DFT results

crystal  symmetry  theory  volume [Å³ per atom]
hexagonal Hf4Ni3  P6/mmm, no. 191  r2SCAN  16.2
tetragonal HfIr  P4/mmm, no. 123  HSE12s  16.9